Calculated properties

## monoclinic Al2NiPt2Ti [Pm]
HSEsol results
remark: doubtful: the average over energy may be far from the value at the Fermi level itself, and can even change the other way
density of states within about 0.4 eV of the Fermi level: 0.505 states/eV per atom

## hexagonal BaIn6Pt4 [P-6m2], neutral In vacancy defect (11-fold site), supercell size: 33 atoms
optB88-vdW results
density of states within about 0.4 eV of the Fermi level: 0.397 states/eV per atom

## tetragonal HfN4NbZr2 [P4/mmm], (110) slab, slab thickness = 6.7 Å
PBEsol results
work function: 2.47 eV

## tetragonal NiPt3 [I4/mmm], (100) slab, slab thickness = 3.8 Å
PBEsol results
remark: doubtful
density of states within about 0.2 eV of the Fermi level: 1.603 states/eV per atom

## tetragonal Hg2Te3Zn [I-4m2], (100) slab, slab thickness = 4.5 Å
HSE06 results
ionization energy: 5.48 eV

## tetragonal Au8Ti [I4/mmm]
PBEsol results
density of states within about 0.4 eV of the Fermi level: 0.688 states/eV per atom

## tetragonal Ca4Se5Y [I4/mmm], (100) slab, slab thickness = 8.2 Å
PBEsol results
density of states within about 0.2 eV of the Fermi level: 0.259 states/eV per atom

## monoclinic Al2CaO5Sr [Cm]
LDA results
remark: doubtful: it includes the strain energy of another functional's geometry
energy of mixing from Ca2Al2O5 and Sr2Al2O5 in the Ima2 structure: 14.81 meV/atom

## trigonal GeInS3 [P-31m]
PBEsol+D3(BJ) results
lowest optical phonon at the zone centre (negative if imaginary): 48.34 cm⁻¹

## HfNb2WN4 [P-6m2]
MVS results
density of states within about 0.2 eV of the Fermi level: 0.392 states/eV per atom

## cubic IrMg2Nb [F-43m]
PBEsol results
electron effective mass: 0.18 electron masses

## Bi3S6Sb, (110) film, roughly 8 angstroms thick, using the ordered phase's crystallographic axes
mTASK results
electron affinity: 3.85 eV

## Ca2Nb2SnGe [Cmcm]
PET-MAD-S 1.6 (machine-learned potential) results
bulk modulus: 66 GPa

## cubic Ga2Mg6N [Fm-3m], (111) slab, slab thickness = 14.9 Å
HSE06 results
density of states within about 0.2 eV of the Fermi level: 0.378 states/eV per atom

## monoclinic Mo4TaTi2W2 [C2/m], (001) slab, slab thickness = 6.7 Å
EV93 results
work function: 4.06 eV

## Ruddlesden–Popper K2O7SrTa2, neutral O vacancy defect (site 3 of 3), 24 atoms per supercell, pure elements as reference
r2SCAN results
formation energy: 6.76 eV